First-principles data

Calculations on BaTiN2 (P4/nmm) with DFT (PBEsol) yield a formation energy of -1.4 eV per atom.
With HSE06 hybrid DFT, we obtain for ordered Ba0.5Sr0.5I1.5Cl0.5 (R3m) a me* of 0.63 m₀.